At the PBEsol+D3(BJ) level, LaAgMg$_{4}$In (P4/mmm) (remark: doubtful: the cell and its end members may not have kept one structure) shows a mixing enthalpy with respect to P4/mmm LaAgIn$_{5}$ and P4/mmm LaAgMg$_{5}$ of -112.8 meV atom⁻¹.